Computed values

ZnSnSSe, two-dimensional structure, +2% uniaxial strain in its plane, at right angles to a shortest lattice vector by PBE (remark: doubtful: it relaxed to a cell whose proportions differ from the given one's by over 8%) → ionization potential 5.45 eV
HfGeTa2O8 (Pmm2) by r2SCAN+rVV10 → mean electron effective mass 0.83 electron masses